Computed values

[optPBE-vdW] CsK2Cl3 (space group Immm), (010) surface, 6.6 Å film: CBM depth below vacuum = 1.74 eV
[r2SCAN+rVV10] (100) tetragonal CoSc₂Si₂ surface (space group P4/mbm), thickness t = 15.2 Å: mean density of states in a window of roughly ±0.2 eV centred on E_F = 0.688 states/eV per atom
[rVV10] triclinic PtTeSe₄ (space group P1̄), nanosheet, number of layers: 1: mean NN distance = 2.627 angstrom, z_max − z_min of the atomic positions = 3.225 angstrom, a = 3.868 angstrom, cell parameter along the b axis = 6.686 angstrom
[HSE06] Ga3AlSeTe5 (space group Cm), (010) surface, 4.1 Å film: ionization energy = 5.99 eV
[HSE06] monoclinic H₄CoO₂Br₂ (space group C2/m), neutral Cu interstitial defect, 27 atoms per supercell (remark: doubtful): calculated widest DOS gap near the Fermi level E_F = 1.176 eV
[HSE12s] Pt2Se3Te (space group Pm), sheet, 1 layer: calculated band gap = 1.38 eV
[PBEsol] Sc9HfAl2 (space group P4/mmm), neutral Al interstitial, 24-atom cell, from the pure elements: formation energy = 1.99 eV
[OFR2] tetragonal NiCo₅Cr₂S₈ (space group I4̄m2): mean density of states in a window of roughly ±0.4 eV centred on E_F = 0.946 states/eV per atom